DFT (r2SCAN) gives Ir Σ5 (001) twist GB (fcc) with S (one segregated atom for every 0.74 nm² of boundary) (remark: not checked against measurements) a free-surface segregation energy from a substitutional site in bulk Ir (negative if bound) (solute at its most stable site on either fracture surface) of -5.54 eV.